DFT results

1. RbK₂AgO₂ [I4/mmm, #139]: PBEsol+D3 (remark: doubtful) mean electron effective mass 0.91 m_e